Task: estimate the HSE06 result for the neutral zinc self-interstitial (Znᵢ) in Sr₂Au₆AgZn (No. 12) (30-atom cell).
Answer: density of states within about 0.4 eV of the Fermi level 0.290 states/eV per atom

Q: What does HSE06 give for a neutral vacant oxygen site (Va_O) (site 1 of 4) in Mg₇CuO₈ (No. 123) (64-atom cell)?
A: The density of states within about 0.4 eV of the Fermi level is 0.050 states/eV per atom.